First-principles data

According to hybrid DFT (HSE06), half-Heusler SnPdZr has a calculated energy gap of 0.69 eV.
At the DFT-PBEsol level, gamma-phosphorus(V) nitride (-1% uniaxial deformation along [100]) shows an E_strain of 2.519 meV per atom and a uniaxial normal stress (compression negative) of -8.548 GPa.